We ran DD-PBE0 on HSE06 geometries on a Fe_La center in hexagonal La₂O₃ (charge +2, spin 7/2, about Cs symmetry, nucleus: La with 7 O at 2.33 to 2.71 Å, 5.87 Å from the atom with the most spin, mean of 2 alike) (remark: hardly checked against measurements for such a metal; the isotropic part lacks core polarization) and found that its A_iso(¹³⁹La) is 1.06 MHz and its ¹³⁹La dipolar hyperfine term A_dip (A∥ = A_iso + 2A_dip) is 3.68 MHz.